According to PBE0, BaCa2SeO6 (R-3) (under biaxial strain of -1% in the (0001) plane) has a calculated Eg^dir of 5.848 eV, an elastic strain energy of 2.220 meV/atom and an average in-plane stress (tensile positive) of -2.559 GPa. At the PET-OMat-S (machine-learned potential) level, BaSr3Cu4Sb4 (C2/m) shows an E_form of -0.68 eV per atom. At the PBE0 level, YScInN3 (Imm2) shows a calculated Eg^dir of 3.442 eV. According to MACE-MPA-0 (machine-learned potential), YSc2InN4 (I-4m2) has an incompressibility of 182 GPa.